DFT results

compound & symmetry & case & functional & remark & result \\
\hline
ordered Mg0.25Zn0.75Se & P-43m, No. 215 & substitutional potassium impurity at the magnesium site, ordered phase of the alloy & HSE06 & the host's gap may be too narrow; not checked against measurements & transition level above valence band (+1/-1) 0.64 eV; transition level below conduction band (+1/-1) 1.99 eV \\
wurtzite ZnO & P63mc, No. 186 & substitutional bismuth impurity at the zinc site, μ_tot(q = +2) = 1 μB, μ_tot(q = +1) = 0 μB & HSE06 & - & transition level above valence band (+2/+1) 0.40 eV; transition level below conduction band (+2/+1) 2.14 eV \\
orthorhombic Ta3N5 & - & iron interstitial defect & HSE06 & a lower state may be missing; less sure for a partly filled d or f shell; a charge may not be stable; this method missed its lab check & transition level above valence band (+4/+3) 0.24 eV; transition level below conduction band (+4/+3) 2.03 eV \\
sinoite (Si2ON2) & - & substitutional lithium impurity at the silicon site & HSE06 & the host's gap may be too narrow & transition level above valence band (+3/+1) 0.63 eV \\
cubic SrTiO3 & Pm-3m, No. 221 & substitutional vanadium impurity at the strontium site & HSE06 & less sure for a partly filled d or f shell; the host's gap is unsure; this method missed its lab check & transition level above valence band (+3/+2) 1.46 eV; transition level below conduction band (+3/+2) 1.87 eV; transition level above valence band (+2/+1) 1.81 eV; transition level below conduction band (+2/+1) 1.52 eV; transition level above valence band (+1/0) 2.85 eV; transition level below conduction band (+1/0) 0.49 eV \\
interstitial Ir in amorphous CaMgSi2O6 & - & averaged over the lowest-energy site in each cell & HSE06 on r2SCAN geometries & not checked against measurements; a learned potential made the glass & transition level above valence band (+3/+2) 2.57 eV; transition level above valence band (+2/+1) 2.72 eV; transition level above valence band (+1/0) 3.41 eV; transition level above valence band (0/-1) 3.53 eV \\
a-SiOC with 9% C and no H, with a single Co interstitial & - & averaged over the lowest-energy site in each cell & r2SCAN & not checked against measurements; the glass is a bond-switching model & transition level above valence band (+2/+1) 1.33 eV; transition level above valence band (+1/0) 2.37 eV; transition level above valence band (0/-1) 3.65 eV \\
ordered Sc0.125Al0.875N & Cm, No. 8 & substitutional gold impurity at the scandium site, ordered phase of the alloy & DD-RSH-CAM & spin-orbit coupling matters here, and is left out; less sure for a partly filled d or f shell; the carriers may be the host's own; a charge may not be stable & transition level above valence band (+2/+1) 0.59 eV; transition level below conduction band (+2/+1) 5.41 eV \\